Simulation summary

Compound & Space group & Case & Functional & EA [eV] \\
\hline
tetragonal Ag3 Al2 In1 Se6(103) surface & I-4 & outermost layer 3 Ag, subsurface Se, from the bulk band edges & HSE06 & 4.27 \\
BaGaSbO5 & C2/c & (110) surface, ending in O over Ba, from the bulk band edges & r2SCAN & 3.45 \\
monoclinic Ba2 O8 Si3(100) surface & P2_1/c & outermost layer O, subsurface Ba, from the bulk band edges & HSE06 & 0.87 \\
double perovskite Ba2YSbO6(100) surface & - & outermost layer O, subsurface 2 Ba, from the bulk band edges & HSE06 & -0.68 \\
α-UOF4(11-20) surface & - & outermost layer F, subsurface UOF2, from the bulk band edges & r2SCAN & 7.52 \\
BiScO3 & R3c & (11-20) surface, ending in O over O and O, from the bulk band edges & r2SCAN & 3.01 \\
CrAsO4 & Pnma & (010) surface, ending in half a plane of Cr over O, from the bulk band edges & r²SCAN+U & 3.58 \\
rhombohedral Ag1 La1 S1 Te1(10-14) surface & R-3m & outermost layer AgS, subsurface LaTe, from the bulk band edges & HSE06 & 2.88 \\
trigonal Ba1 Hf1 O8 V2(10-12) surface & P-3m1 & outermost layer O, subsurface O, from the bulk band edges & HSE06 & 3.74 \\
spinel MgIn2O4 & Fd-3m & (100) surface, ending in half a plane of Mg over In2O4, from the bulk band edges & r2SCAN & 3.74 \\
M'-type LuTaO4(010) surface & - & outermost layer 2 O, subsurface Lu, from the bulk band edges & HSE06 & 3.07 \\
alpha-BaSn(PO4)2(100) surface & - & outermost layer O, subsurface O, from the bulk band edges & HSE06 & 4.01 \\
La5CuTi2O7S5 & Pnma & (101) surface, ending in S (out of LaS) over La (out of LaS) and OS, from the bulk band edges & r2SCAN & 3.48 \\
tetragonal Ga1 Pt2 Sb1 Ti2(101) surface & I-42d & outermost layer Pt, subsurface TiSb, Pt and TiGa, from the bulk band edges & r2SCAN & 3.74 \\
trigonal Ca1 O6 Te1 Zr1(10-12) surface & P-31c & outermost layer O, subsurface O, O and O, from the bulk band edges & HSE06 & 3.53 \\
monoclinic ordered Sr0.75Ca0.25SnO3(010) surface & Pm & outermost layer 2 O, subsurface 2 Sn, from the bulk band edges & r2SCAN & 3.61 \\
rhombohedral Al1 Cr1 F6(0001) surface & R-3 & outermost layer a half layer of Cr, subsurface 3 F, from the bulk band edges & r²SCAN+U & 5.53 \\
monoclinic Na(CH4ON2)Cl·H2O(100) surface & C2 & outermost layer H, subsurface H and N, from the bulk band edges & HSE06 & -0.24 \\
cubic Ge1 In7 Ir1 O8(110) surface & F-43m & outermost layer a half layer of In4O2, subsurface O, from the bulk band edges & r2SCAN & 4.07 \\
orthorhombic Ga1 Mg2 N4 V1(010) surface & Pmn2_1 & outermost layer Mg2N2, subsurface GaVN, from the bulk band edges & r2SCAN & 2.16 \\
trigonal ordered Mg0.2Zn0.8Se(10-10) surface & P3m1 & outermost layer Mg2Zn3Se5, subsurface Zn5Se5, from the bulk band edges & HSE06 & 3.68 \\
Bi2Pd(SeO3)4 & P21/c & (100) surface, ending in O over BiO, from the bulk band edges & r2SCAN & 4.32 \\
TlF3 & Pnma & (031) surface, ending in Tl over 2 F, from the bulk band edges & r2SCAN & 7.38 \\
monoclinic KGdW2O8(11-1) surface & - & outermost layer O, subsurface K, from the bulk band edges & HSE06 & 3.50 \\